Computed values

InGaZnO₄ quenched into the amorphous state at 270 K ps⁻¹, Ga atom (bonded to 5 O at 1.82 to 2.08 Å), quenched structure 5, no defects by r²SCAN with semicore states (remark: such values missed their lab check; a learned potential made the glass) => ⁷¹Ga NMR quadrupolar coupling parameter C_Q -16.5 MHz